DFT results

Q: What does DFT-PBEsol give for the orthorhombic MoNb (100) surface in Cmmm, no. 65 (4.8 Å film)?
A: The density of states within about 0.2 eV of the Fermi level is 1.405 states/eV per atom.

Q: What does DFT-PBEsol give for a (100) film of CoIrGeSi (about 14 Å thick (on the ordered crystal's own axes), with Ta for the outermost Ge)?
A: The density of states within about 0.2 eV of the Fermi level is 0.446 states/eV per atom.